Computed values

Crystal & Space group & Case & Functional & Remark & Result \\
\hline
CaPdMnGe$_2$ & I-4m2, tetragonal & (100) slab, slab thickness = 6.2 Å & HSE06 & - & electronic DOS in a window of about ±0.2 eV centered on the Fermi energy 0.307 states/eV per atom; spin polarization near the Fermi level 44.27 %; largest atomic spin magnetic moment 4.197 μB \\
Ca$_3$NSb & P6$_3$/mmc, hexagonal & substitutional arsenic on the antimony site, 1 out of 6 & HSE06 & doubtful: it includes the strain energy of another functional's geometry & energy of substitution 0.29 eV \\